First-principles data

Formula & Symmetry & Method & Density of states N(E) averaged over approximately E_F ± 0.2 eV [states/eV per atom] \\
\hline
TiW3CN3 & P3m1 & optB88-vdW & 0.439 \\